- Rb3ClBr2 in P-3m1: r2SCAN mean atomic volume 39.7 A^3/atom
- Ba₂FeTaO₆ (barium iron tantalate) in P4/mmm: mBEEF (remark: not the ground state) near-Fermi-level density of states (DOS, window half-width ≈ 0.2 eV) 0.156 states/eV per atom, DOS spin polarization near EF -72.45 %
- Fe2PtMnNi4 in P4/mmm: PBEsol (remark: without LO-TO splitting) highest-frequency Γ mode without LO–TO splitting 291 cm^-1
- PdPtSi₂ in Pmc2₁: PBEsol mean atomic volume 14.7 A^3/atom
- Y6Fe4AgAu in I4/mmm: PBEsol stiffness matrix element C13 58.90 GPa, stiffness matrix element C33 116.8 GPa, stiffness matrix element C44 30.44 GPa, maximum local spin moment 1.690 μ_B, Poisson's ratio (Voigt–Reuss–Hill average) 0.322, longitudinal sound velocity vl (polycrystalline) 3.881 km s⁻¹
- Sc₃Mn₂PtGe₃ in Amm2, spin-polarized, FM: vdW-DF2 magnetization M 0.53 μB per atom
- CS₂ (carbon bisulfide) in P4₂/mnm, at 2 GPa: HSE03 calculated bandgap energy 3.13 eV
- Mg₃CdZn₃O₇ in R3m: MACE-MPA-0 (machine-learned potential) stiffness matrix element C44 32.40 GPa, Poisson's ratio (Voigt–Reuss–Hill average) 0.342, longitudinal sound velocity vl (polycrystalline) 6.020 km s⁻¹, polycrystalline shear wave velocity 2.947 km s⁻¹, Debye temperature ΘD from the average sound velocity 420.1 K
- In₄Al₃As₄Bi₃ in R3m, same cell size and shape as In₄Al₃As₄Sb₃: r2SCAN calculated bandgap energy 0.00 eV
- W2Mo2S2Te5Se in Cm, +3% biaxial strain in the (001) plane, other dimensions held: HSE06+D3 calculated direct band gap 1.361 eV, total energy per atom referenced to zero strain 23.71 meV/atom, average in-plane stress (tensile positive) 5.307 GPa
- Nb₄TiC₄ in I4/m: r2SCAN-L near-Fermi-level density of states (DOS, window half-width ≈ 0.2 eV) 0.476 states/eV per atom
- HfZr₄C₄O in I4/mmm: SevenNet-l3i5 (machine-learned potential) E_f -1.22 eV atom⁻¹
- SrLuFe2O5 in P4/mmm: PBEsol stiffness matrix element C13 60.81 GPa, stiffness matrix element C33 168.9 GPa, stiffness matrix element C44 59.76 GPa, maximum local spin moment 2.720 μ_B, Poisson's ratio (Voigt–Reuss–Hill average) 0.263, longitudinal sound velocity vl (polycrystalline) 5.654 km s⁻¹
- In₂Ga₂Se₃S in Fmm2: PET-MAD-S 1.6 (machine-learned potential) mean atomic volume 25.5 A^3/atom
- Zn2Hg2SSe3 in P3m1, +2.4% biaxial strain in the (0001) plane, other dimensions held: HSE06 calculated direct band gap 0.730 eV, total energy per atom referenced to zero strain 10.85 meV/atom, average in-plane stress (tensile positive) 2.793 GPa
- ScTi₂Cr₃ in P4/mmm, under biaxial strain of +3.6% in the (001) plane: SevenNet-l3i5 (machine-learned potential) total energy per atom referenced to zero strain 19.87 meV/atom, average in-plane stress (tensile positive) 5.569 GPa
- Fe2Co5Ni2Si in P4/mmm: r2SCAN near-Fermi-level density of states (DOS, window half-width ≈ 0.2 eV) 1.741 states/eV per atom
- C₁₄N₂H₆SeO in P1: rVV10 (remark: doubtful) average electron effective mass 0.52 m_e
- FeS (iron monosulfide) in P6̄m2: PBEsol (remark: not the ground state) near-Fermi-level density of states (DOS, window half-width ≈ 0.2 eV) 0.895 states/eV per atom, average electron speed at the Fermi level 3.239 10⁵ m/s, DOS spin polarization near EF -11.58 %, maximum local spin moment 2.169 μ_B, E_MCA (positive: easy axis, negative: easy plane) 0.246 meV/atom, MCA energy density (+ easy axis, − easy plane) 3.091 MJ/m³; vs lab value: FeS (NiAs type, P63/mmc): magnetic anisotropy constant 0.01 MJ/m³; FeS (hexagonal): ordered moment 4 μB (for Fe, neutron diffraction)
- SrCu₂Ga₂ in P4/nmm: r2SCAN mean atomic volume 18.8 A^3/atom
- GaAlBi2 in Cm: MACE-MPA-0 (machine-learned potential) total-energy difference E − E(ordered I4̄2d) 0.098 meV/atom
- Mn₃Ga in Pmm2: PBEsol (remark: doubtful) magnetization M 0.32 μB per atom; vs lab value: Mn3Ga (D0_22, I4/mmm): saturation moment per atom 0.1 μB
- InGaAl3Sb5 in Cm, +1.6% biaxial strain in the (001) plane: PBEsol average electron effective mass 0.04 m_e
- MgGe₂ in R3̄m: PBEsol Debye temperature ΘD from the average sound velocity 303.6 K